First-principles data

According to DFT (PBEsol), Hf3V2N5 (R-3m) has a theoretical electronic band gap of 0.0 eV.

According to DFT-LDA, Ga2SbBr (P-6m2, hexagonal) has an electronic DOS in a window of about ±0.2 eV centered on the Fermi energy of 0.222 states/eV per atom.